Computed values

titanium diffusion along the Σ11 (113)[1-10] symmetric tilt grain boundary in face-centered cubic iridium; GGA-PBEsol (remark: the same calculation in r2SCAN missed its lab check); energy of the substitutional Ti above the most stable state of Ti there: 0.00 eV; energy of the pair of substitutional Ti and a vacancy on Ir sites above the most stable state of Ti there: 1.48 eV